First-principles data

compound & system & functional & remark & s-projected atomic spin population (PAW sphere) [electrons] & on-site p spin magnetisation within the PAW radius [electrons] & d-orbital spin population in the atom's PAW sphere [electrons] \\
\hline
amorphous mixed oxide of indium, gallium and zinc in the atomic proportions 4:1:1 & In atom (neighbours O at 2.07, 2.08, 2.16, 2.18, 2.51 and 2.60 Å; nearest metal Zn at 3.01 Å; 6.13 Å from the defect) at an O vacancy holding one H (charge 0; as H on metal; the missing O was bonded to 3 In; nearest metals In at 1.9 Å, In at 2.3 Å, In at 2.8 Å, In at 3.1 Å and Ga at 3.1 Å) & HSE06 on r2SCAN geometries & a learned potential made the glass; the structure isn't a minimum in HSE06; this form is never the stable one in HSE06 & 0.003 & 0.001 & 0.000 \\
amorphous Ga-Zn oxide (Ga:Zn = 1:1) & Ga atom (neighbours O at 1.84, 1.85 and 1.89 Å; nearest metal Zn at 2.94 Å; 1.62 Å from the defect) with the most spin in its sphere at an O vacancy with one H 3.2 Å away (charge 0; as H on metal; the missing O was bonded to 2 Ga and 1 Zn; the metals nearest to the vacant site are Ga at 1.6 Å, Zn at 1.7 Å, Zn at 2.6 Å, Ga at 3.1 Å and Ga at 3.2 Å) & LAK on r2SCAN geometries & a learned potential made the glass; this form is never the stable one in HSE06 & 0.104 & 0.117 & 0.005 \\
amorphous mixed oxide of indium, gallium and zinc in the atomic proportions 3:1:2 & In atom (neighbours O at 2.14, 2.17, 2.18, 2.24 and 2.27 Å; H at 1.93 Å; nearest metal Zn at 3.19 Å; 1.93 Å from the defect) at an O vacancy with one H 2.2 Å away (charge 0; as H on metal; the missing O was bonded to 2 In and 1 Ga; the metals nearest to the vacant site are Ga at 1.7 Å, In at 2.0 Å, In at 2.4 Å, Ga at 3.4 Å and Zn at 3.5 Å) & HSE06 on r2SCAN geometries & a learned potential made the glass; this form is never the stable one in HSE06 & 0.010 & 0.012 & 0.005 \\
amorphous In-Ga-Zn oxide (In:Ga:Zn = 4:2:3) & In atom (neighbours O at 2.07, 2.12 and 2.20 Å; H at 1.91 Å; nearest metal Zn at 2.66 Å; 1.9 Å from the defect) with the most spin in its sphere at an O vacancy holding one H (charge 0; as H on metal; the missing O was bonded to 2 In and 1 Zn; nearest metals Zn at 1.9 Å, In at 1.9 Å, In at 2.9 Å, In at 2.9 Å and Ga at 3.2 Å) & r2SCAN meta-GGA & a learned potential made the glass; this form is never the stable one in HSE06 & 0.088 & 0.084 & 0.010 \\